{"compound": "BiGaO3", "space_group": "Cm, monoclinic", "method": "DFT-PBEsol", "hole mass (harmonic mean over directions) [m_e]": 0.854}
{"compound": "Rb4PtAs2", "space_group": "R-3m, rhombohedral", "method": "DFT-PBEsol", "energy of formation [eV/atom]": -0.33}
{"compound": "CoPTe", "space_group": "Pca2_1, orthorhombic", "system": "(1 0 0) surface, 8.7 Å film", "method": "DFT-PBEsol", "work function [eV]": 4.62}
{"compound": "Sc5S6", "space_group": "C2/m, monoclinic", "system": "Mo_{Sc} defect (site 3 of 3), 1 in 15", "method": "r2SCAN+rVV10", "density of states within about 0.4 eV of the Fermi level [states/eV per atom]": 0.367}
{"compound": "LaPdGaN", "space_group": "P4/nmm, tetragonal", "system": "neutral V_{La} defect, 32-atom cell", "method": "r2SCAN+SOC", "density of states within about 0.4 eV of the Fermi level [states/eV per atom]": 0.296}
{"compound": "In2PAs", "space_group": "Pmn2_1, orthorhombic", "system": "Ge_{In} defect (next to 4 As), 1 in 16", "method": "DFT-PBEsol", "remark": "doubtful", "substitution energy [eV]": 0.78}
{"compound": "V5W4", "space_group": "I4/mmm, tetragonal", "method": "PET-MAD-S 1.6 (machine-learned potential)", "elastic constant C44 [GPa]": 60.54, "highest zone-centre vibration of the computed cell [cm⁻¹]": 276.8, "Poisson's ratio (Hill average)": 0.339, "longitudinal speed of sound in a polycrystal [km/s]": 4.764, "transverse speed of sound in a polycrystal [km/s]": 2.349, "elastic Debye temperature [K]": 321.0}
{"compound": "AsO2", "system": "P substituting for O (site 1 of 3) in a sheet, 1 in 16", "method": "DFT-r2SCAN", "remark": "doubtful", "ionization energy [eV]": 7.66}